DFT results

α-quartz SiO2(0001) with 9.7 geminal silanols per nm², etch step (*O)2SiF(OH) + HF(g) + NH3(g) → (*O)2SiF2 + H2O(g) + NH3(g) (HF replacing OH, with NH3 as the proton's relay), 1.44 nm² cell by HSE06-D3(BJ)//r²SCAN+rVV10 with a CCSD(T) cluster correction (remark: r2SCAN+rVV10 missed its lab check on barriers; a higher saddle may lie on the way; the saddle covers only a later part of the step; the saddle may be that of another motion) -> transition-state energy (relative to the separated reactants) -0.55 eV